When an ordered monolayer of the silanetriol C10H7F17O3Si (O-H* + R-Si(OH)3 → O-Si(OH)2R* + H2O, R = 1H,1H,2H,2H-perfluorodecyl) on Si(111), with one OH on each top Si atom (packing density 2.23 molecules/nm², 2 per supercell) is calculated with BEEF-vdW on rev-vdW-DF2 geometries (remark: this kind of calculation missed its lab check; such changes were mostly too negative; the silanes aren't cross-linked), the ΔWF upon coating (vacuum-level offset, band bending not included) is 0.53 eV.
We ran r2SCAN+rVV10 on the reaction In(NMe3)2* + 3 F* → In vacancy + InF3(NMe3)2(g) at a top In atom (originally bonded to 6 F) on (01-12) InF3 (lateral cell area of 1.17 nm²) (remark: not checked against measurements; a state may be metastable) and found that its desorption energy of the etching product is 2.88 eV.